DFT results

Sc2Zr5O13 [R3] by r2SCAN => frequency ω of the strongest infrared-active mode 314 cm-1, intensity of the strongest infrared line 5055 km/mol, combined IR intensity of all vibrational modes 24357 km/mol, wavenumber of the highest-lying longitudinal polar phonon 755 cm-1
Pr2ThS5 [Pnma] by HSE06 => optical dielectric constant 6.90, refractive index 2.63, birefringence δ 0.031, reflectance R (hν < Eg) 0.201, electronic polarisability 30.4 Å³ per formula unit